First-principles data

AuSb2 (Pa-3) was studied in PBEsol with the coupling to phonons, with spin-orbit coupling, where its Sommerfeld coefficient with SOC equals 3.96 mJ/(mol K²).

Zr6ReBi2 (P-62m) was studied in PBEsol with the coupling to phonons, with spin-orbit coupling, where its Sommerfeld coefficient with SOC equals 36.56 mJ/(mol K²).

Within PBEsol with the coupling to phonons, with spin-orbit coupling, Ta2Te2Se (P21/m) is found to have a Sommerfeld coefficient with SOC of 6.40 mJ/(mol K²).

Within PBEsol with the coupling to phonons, with spin-orbit coupling, La2BiO2 (I4/mmm) is found to have a Sommerfeld coefficient with SOC of 3.07 mJ/(mol K²).